First-principles data

| Compound | Symmetry | Case | Functional | Remark | Surface energy [J/m2] |
|---|---|---|---|---|---|
| Ga<sub>2</sub>Ru<sub>2</sub>La<sub>2</sub>C (010) | C2/m, no. 12 | 10.6 Å film | r2SCAN+SOC | doubtful: it includes the strain energy of another functional's geometry | 1.67 |
| Ti2AlN | P63/mmc | (10-10) surface, 10.3 Å film | HSE06 | doubtful: it includes the strain energy of another functional's geometry | 2.86 |